Q: What does r2SCAN meta-GGA give for PbLuInS4 [Pnma]?
A: The high-frequency dielectric constant ε$_∞$ (r2SCAN) is 8.16.

Q: What does r2SCAN meta-GGA give for vacancy-ordered double perovskite Cs2HfBr6 [Fm-3m]?
A: The high-frequency dielectric constant ε$_∞$ (r2SCAN) is 3.31.

Q: What does r2SCAN meta-GGA give for rhombohedral zinc indium sulfide [R3m, #160]?
A: The high-frequency dielectric constant ε$_∞$ (r2SCAN) is 6.82.
As measured, ZnIn2S4 (layered) has an electronic permittivity of 6 (in the basal plane, 300 K, infrared).

Task: estimate the r2SCAN meta-GGA result for Pb$_2$MgTeO$_6$ [R3, #146].
Answer: high-frequency dielectric constant ε$_∞$ (r2SCAN) 5.01

Task: estimate the r2SCAN meta-GGA result for Ga$_3$Si$_2$HSe$_3$ [P$\bar{3}$m1, #164].
Answer: high-frequency dielectric constant ε$_∞$ (r2SCAN) 6.92

Q: What does r2SCAN meta-GGA give for K2TiF6 [P-3m1]?
A: The high-frequency dielectric constant ε$_∞$ (r2SCAN) is 2.28.

Task: estimate the r2SCAN meta-GGA result for BaSrS$_2$ [R$\bar{3}$m, #166].
Answer: high-frequency dielectric constant ε$_∞$ (r2SCAN) 4.37

Task: estimate the r2SCAN meta-GGA result for Sn3S2Br2 [C2/m].
Answer: high-frequency dielectric constant ε$_∞$ (r2SCAN) 8.59

Q: What does r2SCAN meta-GGA give for lead scandium antimonate [R3, #146]?
A: The high-frequency dielectric constant ε$_∞$ (r2SCAN) is 5.33.

Task: estimate the r2SCAN meta-GGA result for NaCu$_2$NbS$_4$ [Ama2, #40].
Answer: high-frequency dielectric constant ε$_∞$ (r2SCAN) 5.18

Q: What does r2SCAN meta-GGA give for ScAl$_3$C$_3$ [P6$_3$/mmc, #194]?
A: The high-frequency dielectric constant ε$_∞$ (r2SCAN) is 9.89.

Task: estimate the r2SCAN meta-GGA result for CaGa2N2 [P63/mmc].
Answer: high-frequency dielectric constant ε$_∞$ (r2SCAN) 7.05

Task: estimate the r2SCAN meta-GGA result for RhPS [P2$_1$3, #198].
Answer: high-frequency dielectric constant ε$_∞$ (r2SCAN) 15.49

Q: What does r2SCAN meta-GGA give for barium titanate [R3m, #160]?
A: The high-frequency dielectric constant ε$_∞$ (r2SCAN) is 2.54.
As measured, BaTiO3 (P4mm) has an electronic permittivity of 5.76 (approximate, square of visible refractive index 2.4).

Task: estimate the r2SCAN meta-GGA result for LiSbS$_2$ [C2/c, #15].
Answer: high-frequency dielectric constant ε$_∞$ (r2SCAN) 9.33

Q: What does r2SCAN meta-GGA give for lithium tetraborate [I4$_1$cd, #110]?
A: The high-frequency dielectric constant ε$_∞$ (r2SCAN) is 2.51.